First-principles data

Compound  Space group  System  Theory  Remark  Result
Cs3RbH4Se4  P1  -  hybrid DFT (HSE06)  -  ΔEf -0.79 eV per atom
K3TaS2Se2  Fmm2  -  r²SCAN+D3(BJ)  -  ⟨ε∞⟩ 3.716; isotropically averaged refractive index n(λ → ∞) 1.928
BaMnGa2Ge  P4/mmm  -  DFT (LDA)  -  density of states N(E) averaged over approximately EF ± 0.2 eV 0.429 states/eV per atom
HfRh4Zn2Al  P4/mmm  -  DFT (r2SCAN)  -  density 10.97 g cm⁻³; mean nearest-neighbour distance 2.618 Å; length of lattice vector a 4.290 Å; lattice parameter c 6.148 Å; average distance from the Al site to its 8 nearest neighbors 2.596 Å
AgAuAl2O4  P-6m2  under 2.5 GPa  DFT (r2SCAN)  -  length of lattice vector a 2.875 Å; lattice parameter c 12.21 Å; density 8.037 g cm⁻³; mean nearest-neighbour distance 1.959 Å; shortest Al–neighbor distance in the first coordination shell 1.909 Å; maximum distance from Al to its first-shell neighbors 1.913 Å
Hf3TaN  Pm-3m  -  PET-OMAD-S (machine-learned potential)  -  VRH shear modulus G 73.91 GPa; VRH-averaged elastic modulus E 191.7 GPa; elastic constant C11 228.4 GPa; elastic constant C12 121.3 GPa; elastic constant C44 91.74 GPa; ν (Hill average) 0.297
Ga2AlN2As  P3m1  -  DFT (r2SCAN)  -  intrinsic resistivity at 300 K 37.5 μΩ cm
TaTiSi2As2  P4mm  -  WC  -  density of states N(E) averaged over approximately EF ± 0.2 eV 0.270 states/eV per atom
zinc metatitanate  Cmc21  -  r²SCAN+rVV10  doubtful  electron band mass 2.32 m_e
Li2CaSe2  P-3m1  -  TASK  -  electron band mass 0.69 m_e
RbLiCdO2  P3m1  -  vdW-DF-cx  -  ΔEf -1.48 eV per atom
AuS2Br  C2221  -  rVV10  -  electron band mass 0.37 m_e
B19 MoPt  -  -  PET-OMAD-S (machine-learned potential)  -  average volume per atom 14.9 Å³ per atom
chalcopyrite AgInS2  I-42d  +4.5% shear strain between [100] and [001]  optB88-vdW  -  energy relative to the unstrained structure 2.886 meV atom⁻¹; shear component of the stress tensor 0.812 GPa
In5Al2AsSb6  R3m  -  DFT (r2SCAN)  -  average volume per atom 32.5 Å³ per atom
KLi2Sb  Fm-3m  -  DFT (LDA)  -  electron band mass 0.48 m_e
In4AsSb3  P3m1  -  hybrid DFT (HSE06)  -  density of states N(E) averaged over approximately EF ± 0.2 eV 0.020 states/eV per atom
MgIr2In  P4/mmm  -  hybrid DFT (HSE06)  -  calculated band gap Eg 0.00 eV
orthorhombic perovskite potassium niobate  -  under +1.12% shear between [001] and [100]  HISS  -  calculated band gap Eg 4.18 eV
HgAsP  R3m  -  DFT (r2SCAN)  -  electron band mass 0.25 m_e
RbK2LaBr6  R3  -  r²SCAN+SOC  -  average volume per atom 41.8 Å³ per atom
In2AlAsSb2  P3m1  (0001) biaxial strain, ε = +2%  LC-ωPBE  -  calculated smallest direct gap 4.510 eV; energy relative to the unstrained structure 9.810 meV atom⁻¹; half-trace of the in-plane stress tensor (compression negative) 2.637 GPa
Na2TlInBr4  P2/m  -3% uniaxial strain parallel to [100]  hybrid DFT (HSE06)  -  calculated band gap Eg 3.19 eV
MoSi5C6  P3m1  -  PET-OMAD-S (machine-learned potential)  -  average volume per atom 10.7 Å³ per atom
BeCuP  R-3m  -  PET-OMAD-S (machine-learned potential)  -  ΔEf -0.18 eV per atom
MgLaNi2Sb2  P-3m1  -  SevenNet-0 (machine-learned potential)  -  compression modulus 80 GPa
CuInSSe  I212121  -2.25% strain along the [001] axis, no transverse cell relaxation  r²SCAN+SOC  -  energy relative to the unstrained structure 3.249 meV atom⁻¹; axial stress under uniaxial loading (tensile positive) -2.046 GPa
In2GaAlP2As2  Cm  -  DFT (r2SCAN)  -  average volume per atom 24.3 Å³ per atom
Cr2Co  Fd-3m  (111) biaxial strain, ε = -0.5%  hybrid DFT (HSE06)  doubtful: the average over energy may be far from the value at the Fermi level itself, and can even change the other way  density of states N(E) averaged over approximately EF ± 0.2 eV 0.476 states/eV per atom
Hf4AuC2P  P-6m2  -  DFT (LDA)  -  density of states N(E) averaged over approximately EF ± 0.2 eV 0.403 states/eV per atom
Cd5HgSe6  P3m1  -  DFT (r2SCAN)  without LO-TO splitting  highest Γ-point phonon frequency 197 cm-1
Ag6N2O6SeS  R3  -  DFT-PBEsol  doubtful  mh* (harmonic average over directions) 1.706 m_e